Simulation summary

According to LAK + Landauer transport, the L1_2 Al3Sc(111) homojunction at an interfacial O coverage of 27.7 atoms nm⁻² (from bottom to top, no twist between close-packed directions, aligned leads) (remark: the same calculation in r2SCAN missed its lab check on sharp joins of pure metals; an idealized interface; tunneling, so only an order of magnitude; a lower structure may exist) has an ASR (area-specific resistance) of 325 fΩ m², an electron reflection coefficient R (mean) of 99.4 % and a G/A (Landauer) of 0.003059 ×10¹⁵ S/m².
At the r2SCAN + Landauer transport level, the Cu(111)–Ir(111) junction of two fcc metals (mean of 3 small samples, listed from the bottom up, matched at 13:12 surface cells, strained by up to 1.7%, each crystal's close-packed rows turned from the last one's by 16°, with about 50% of the atoms exchanged at random between the two interfacial planes) (remark: this method missed its lab check on sharp joins of pure metals; the mixing is imposed, and needn't be stable) shows an ASR (area-specific resistance) of 0.886 fΩ m².
At the r2SCAN + Landauer transport level, the Σ25 (430)[001] symmetric tilt grain boundary in fcc Ir (remark: this method missed its lab check; may not be converged) shows an ASR (area-specific resistance) of 0.408 fΩ m², an electron reflection coefficient R (mean) of 45.3 % and a G/A (Landauer) of 1.111 ×10¹⁵ S/m².
At the r2SCAN + Landauer transport level, the L12 Al3Sc(111) / 4 atomic planes of bcc Ta(110) / L12 Al3Sc(111) junction (listed from the bottom up, matched at 4:15:4 surface cells, strained by up to 4%, each crystal's close-packed rows turned from the last one's by 22° then 22°, the two leads aligned) (remark: this method missed its lab check on sharp joins of pure metals; an idealized interface) shows an ASR (area-specific resistance) of 2.48 fΩ m², an electron reflection coefficient R (mean) of 57.6 % and a G/A (Landauer) of 0.2325 ×10¹⁵ S/m².
At the PBEsol + SOC + Landauer transport level, the fcc Ir(111) / Al-terminated θ-CuAl2(110) junction (bottom-up layer order, 3:1 surface-cell ratio, up to 2% applied strain, close-packed rows parallel) (remark: the same calculation in r2SCAN missed its lab check on sharp joins of pure metals; an idealized interface) shows an ASR (area-specific resistance) of 1.61 fΩ m², an average probability that an electron coming from the lower Ir is reflected of 76.6 %, a R̄ (incident from the upper CuAl2) of 55.1 % and a G/A (Landauer) of 0.4095 ×10¹⁵ S/m².
At the r2SCAN + Landauer transport level, the Σ43 (335)[1-10] symmetric tilt grain boundary in fluorite CoSi2 (remark: this method missed its lab check on pure metals' clean boundaries) shows an ASR (area-specific resistance) of 3.04 fΩ m², an electron reflection coefficient R (mean) of 71.3 % and a G/A (Landauer) of 0.2345 ×10¹⁵ S/m².
According to LAK + Landauer transport, the (305)[010] symmetric tilt grain boundary in C11b MoSi2 (remark: the same calculation in r2SCAN missed its lab check on pure metals' clean boundaries; a lower structure may exist; sensitive to the cell, as the crystal has few channels) has an ASR (area-specific resistance) of 14.0 fΩ m², an electron reflection coefficient R (mean) of 62.4 % and a G/A (Landauer) of 0.04461 ×10¹⁵ S/m².
According to r2SCAN + Landauer transport, the Σ59 (7-13)[11-2] symmetric tilt grain boundary in CsCl-type RuAl (remark: this method missed its lab check on pure metals' clean boundaries) has an ASR (area-specific resistance) of 1.13 fΩ m², an electron reflection coefficient R (mean) of 60.0 % and a G/A (Landauer) of 0.5321 ×10¹⁵ S/m².
According to PBEsol + Landauer transport, the asymmetric 48.2° grain boundary (5 -7 1)/(-1 -1 1) (Σ15) in L12 Zr3Al (remark: the same calculation in r2SCAN missed its lab check on pure metals' clean boundaries) has an ASR (area-specific resistance) of 2.72 fΩ m², a mean electron reflectivity seen from the (5 -7 1) grain of 58.4 %, a mean electron reflectivity seen from the (-1 -1 1) grain of 56.7 % and a G/A (Landauer) of 0.2119 ×10¹⁵ S/m².
According to r2SCAN + Landauer transport, the Σ31 (651)[-111] symmetric tilt grain boundary in fcc Rh (remark: this method missed its lab check; may not be converged) has an ASR (area-specific resistance) of 0.330 fΩ m², an electron reflection coefficient R (mean) of 43.4 % and a G/A (Landauer) of 1.313 ×10¹⁵ S/m².
According to r2SCAN + Landauer transport, the hcp Ru(0001) / 7.2 O atoms per nm² / CsCl-type RuAl(110) junction (bottom-up layer order, 15:8 surface-cell ratio, up to 2% applied strain, close-packed rows parallel) (remark: this method missed its lab check on sharp joins of pure metals; an idealized interface; a lower structure may exist) has an ASR (area-specific resistance) of 1.82 fΩ m², an average probability that an electron coming from the lower Ru is reflected of 75.8 %, a R̄ (incident from the upper RuAl) of 70.3 % and a G/A (Landauer) of 0.4020 ×10¹⁵ S/m².
At the PBEsol + Landauer transport level, the Σ27 (115)[1-10] symmetric tilt grain boundary in CsCl-type RhAl (remark: the same calculation in r2SCAN missed its lab check on pure metals' clean boundaries) shows an ASR (area-specific resistance) of 4.26 fΩ m², an electron reflection coefficient R (mean) of 66.5 % and a G/A (Landauer) of 0.1564 ×10¹⁵ S/m².
According to PBEsol + Landauer transport, the Σ51 (551)[1-10] symmetric tilt grain boundary in rock-salt TiN (remark: the same calculation in r2SCAN missed its lab check on pure metals' clean boundaries; its magnetic state is unsure) has an ASR (area-specific resistance) of 0.529 fΩ m², an electron reflection coefficient R (mean) of 40.1 % and a G/A (Landauer) of 0.7583 ×10¹⁵ S/m².
At the PBEsol + Landauer transport level, the Σ11 (7 7 10)/(1 1 14)[1-10] asymmetric tilt grain boundary in bcc Ta (remark: the same calculation in r2SCAN missed its lab check; a lower structure may exist; may depend on the cell's size) shows an ASR (area-specific resistance) of 0.769 fΩ m², a mean electron reflectivity seen from the (7 7 10) grain of 57.4 %, a mean electron reflectivity seen from the (1 1 14) grain of 58.4 % and a G/A (Landauer) of 0.7532 ×10¹⁵ S/m².
According to LAK + Landauer transport, the Ir-rich (1 1 1) antiphase boundary with displacement vector 1/2[1 -1 1] in CsCl-type IrAl (remark: the same calculation in r2SCAN missed its lab check on pure metals' clean boundaries; may not be converged) has an ASR (area-specific resistance) of 6.26 fΩ m², an electron reflection coefficient R (mean) of 63.9 % and a G/A (Landauer) of 0.1021 ×10¹⁵ S/m².
At the LAK + Landauer transport level, the (10-11)[1-210] symmetric tilt grain boundary in hcp Hf (remark: the same calculation in r2SCAN missed its lab check) shows an ASR (area-specific resistance) of 1.69 fΩ m², an electron reflection coefficient R (mean) of 46.4 % and a G/A (Landauer) of 0.2740 ×10¹⁵ S/m².
According to PBEsol + Landauer transport, the bcc Mo(110) / D022 Al3Ta(112) junction (bottom-up layer order, 12:3 surface-cell ratio, up to 1% applied strain, close-packed rows parallel) (remark: the same calculation in r2SCAN missed its lab check on sharp joins of pure metals; an idealized interface; sensitive to the cell, as the crystal has few channels) has an ASR (area-specific resistance) of 6.63 fΩ m², an average probability that an electron coming from the lower Mo is reflected of 92.2 %, a R̄ (incident from the upper Al3Ta) of 33.3 % and a G/A (Landauer) of 0.09475 ×10¹⁵ S/m².
At the r2SCAN + Landauer transport level, the fcc Cu(111) / Mo-terminated W5Si3-type Mo5Si3(110) junction (bottom-up layer order, 12:2 surface-cell ratio, up to 1.9% applied strain, close-packed rows parallel) (remark: this method missed its lab check on sharp joins of pure metals; an idealized interface; may not be converged) shows an ASR (area-specific resistance) of 2.23 fΩ m², an average probability that an electron coming from the lower Cu is reflected of 76.1 %, a R̄ (incident from the upper Mo5Si3) of 43.1 % and a G/A (Landauer) of 0.2667 ×10¹⁵ S/m².
At the LAK + Landauer transport level, the Σ59 (7-13)[11-2] symmetric tilt grain boundary in fcc Al (remark: the same calculation in r2SCAN missed its lab check) shows an ASR (area-specific resistance) of 0.366 fΩ m², an electron reflection coefficient R (mean) of 33.9 % and a G/A (Landauer) of 0.9241 ×10¹⁵ S/m².
At the r2SCAN + Landauer transport level, the bcc Mo(110) / 6 atomic planes of O-terminated monoclinic MoO2(010) / bcc Mo(110) junction (bottom-to-top order, 12:3:12 commensurate interface supercell (surface cells per layer), max. strain 2.8%, layer-to-layer twist of close-packed rows 12°, then 12°) (remark: this method missed its lab check on sharp joins of pure metals; an idealized interface; a layer is distorted or partly rebuilt; a lower structure may exist) shows an ASR (area-specific resistance) of 3.27 fΩ m², an electron reflection coefficient R (mean) of 79.3 % and a G/A (Landauer) of 0.2425 ×10¹⁵ S/m².
At the PBEsol + Landauer transport level, the fcc Rh(111) / D022 Al3Nb(112) junction (listed from the bottom up, matched at 13:3 surface cells, strained by up to 2.4%, each crystal's close-packed rows turned from the last one's by 21°) (remark: the same calculation in r2SCAN missed its lab check on sharp joins of pure metals; an idealized interface; sensitive to the cell, as the crystal has few channels) shows an ASR (area-specific resistance) of 8.31 fΩ m², an average probability that an electron coming from the lower Rh is reflected of 96.6 %, a R̄ (incident from the upper Al3Nb) of 27.7 % and a G/A (Landauer) of 0.07477 ×10¹⁵ S/m².
At the PBEsol + Landauer transport level, the Pd3Si-terminated Fe2P-type Pd2Si(0001) / 7.4 Cl atoms per nm² / Pd3Si2-terminated Fe2P-type Pd2Si(0001) junction (from bottom to top, no twist between close-packed directions, aligned leads) (remark: the same calculation in r2SCAN missed its lab check on sharp joins of pure metals; an idealized interface) shows an ASR (area-specific resistance) of 7.43 fΩ m², an electron reflection coefficient R (mean) of 77.8 % and a G/A (Landauer) of 0.1048 ×10¹⁵ S/m².
According to r2SCAN + Landauer transport, the asymmetric 26.5° grain boundary (7 -12 4)/(-13 -6 2) (Σ19) in bcc Mo (remark: this method missed its lab check) has an ASR (area-specific resistance) of 0.938 fΩ m², a mean electron reflectivity seen from the (7 -12 4) grain of 52.8 %, a mean electron reflectivity seen from the (-13 -6 2) grain of 53.4 % and a G/A (Landauer) of 0.5662 ×10¹⁵ S/m².
At the PBEsol + Landauer transport level, the [1-10] symmetric tilt grain boundary Σ9(114) in fcc gold (remark: the same calculation in r2SCAN missed its lab check; a lower structure may exist; may depend on the cell's size) shows an ASR (area-specific resistance) of 0.151 fΩ m², an electron reflection coefficient R (mean) of 11.7 % and a G/A (Landauer) of 0.7754 ×10¹⁵ S/m².